Simulation summary

- HO₂⁻-mediated cleavage of the Si-N bond of the silicon nitride cluster model Si(NHSiH₃)(OH)₂-NHSiH₃ in water, the O-O bond of HO₂⁻ staying intact, 3 added explicit waters, c(etchant) = 1 mol/L, along the associative path: ωB97M-V/SMD//B3LYP-D4 (remark: this method missed its lab check; the change with temperature is unreliable; ωB97M-V's Si-N barriers are far below those from measured etch rates) ΔG‡(80 °C, largest rise from reactants or any earlier minimum) 65.7 kJ mol⁻¹, log10(k_Eyring/s⁻¹) per bond at 80 °C with 1 mol/L etchant 3.1
- Ga₂O₃ (amorphous), O atom (bonded to 3 Ga; 3.60 Å from the defect) at an O vacancy (charge +2; the missing O was bonded to 3 Ga; nearest metals Ga at 2.1 Å, Ga at 2.1 Å, Ga at 2.2 Å, Ga at 3.1 Å and Ga at 3.1 Å): HSE06 on r2SCAN geometries (remark: such values missed their lab check; a learned potential made the glass) NQCC C_Q for ¹⁷O 4.04 MHz
- diffusion of the Si vacancy along the coincidence interface of Si-terminated CoSi2(111) with two sheets of graphene, supercell with 3:7 surface unit cells, rotation angle 10.9°, in-plane strains in graphene of 0.1% and 0.1%: rev-vdW-DF2 (remark: the same calculation in r2SCAN missed its lab check; an idealized interface) energy of the defect at the boundary minus that of the same defect in bulk CoSi₂ -0.60 eV
- non-crystalline In–Ga–Zn oxide with [In]:[Ga]:[Zn] = 1:3:2, Zn atom (bonded to 4 O; 3.92 Å from the defect) (the higher in shift of 2 such) at an O vacancy holding one H (charge +1; as H on metal; the missing O was bonded to 1 Ga and 3 Zn; nearest metals Zn at 1.9 Å, Zn at 1.9 Å, Ga at 2.4 Å, Zn at 3.0 Å and Ga at 3.4 Å): r2SCAN (remark: not checked against measurements; a learned potential made the glass; without the cell's charged background, about 0.2 eV higher per unit of positive charge; with the core hole its sign may differ) initial-state contribution to the Zn 1s binding energy shift from the average over Zn atoms in the defect-free film -0.15 eV, defect-induced initial-state shift in the Zn 1s binding energy of the same atom -0.03 eV
- the reaction cyclo[CH2CH2CH2CHCHCH]* → chd* + H* on Mo/Si-terminated tetragonal MoSi2(110), chd: 1,3-cyclohexadiene: harmonic transition-state theory on rev-vdW-DF2 (remark: this method missed its lab check on barriers) log10 k_f(200 °C) in s⁻¹ 9.1, log10 k_f(300 °C) in s⁻¹ 9.7, log10 k_f(400 °C) in s⁻¹ 10.2, log10 of the backward rate constant in site⁻¹ s⁻¹ at 300 °C and unit coverages 7.7
- bare Rh(111), Cl atom (bonded to W; one of 2 alike) of intact adsorbed WCl6, coverage 1.01 per nm²: PBEsol ΔSCF on r2SCAN+rVV10 geometries (remark: not checked against measurements; at best metastable, as a reacted form is lower; a charge-transfer final state, so the main line may lie higher) ΔBE(Cl 2p3/2) vs. Cl bonded to W in WCl₆(g) (adsorbate-free surface work function Φ added) -2.80 eV
- Pd (Fm-3m), Br–vacancy complex: r2SCAN (remark: not checked against measurements; run without spin, though r2SCAN would give the crystal moments; the small cell strains the interstitial, raising its energy) log₁₀ c_v for 50% Br trapping at 100 °C (c_v in vacancies per host atom) -55.4, log₁₀ c_v for 50% Br trapping at 400 °C (c_v in vacancies per host atom) -31.5, log₁₀ c_v for 50% Br trapping at 800 °C (c_v in vacancies per host atom) -20.5
- Al₂O₃ (amorphous) contacted on both sides by TiN(001), O atom (bonded to 3 Al at 1.77 to 1.88 Å; 2.4 Å from the defect's centre; 3.7 Å into the amorphous Al2O3 from the electrode's outer plane) at an O vacancy (2.2 Å into the amorphous Al2O3 from the electrode's outer plane) in a stack: r2SCAN ΔSCF (remark: atoms' shifts narrowly missed their lab check; one small model of the interface; the stack has a lower, rebuilt form) O 1s chemical shift relative to the same atom in the absence of the defect -0.11 eV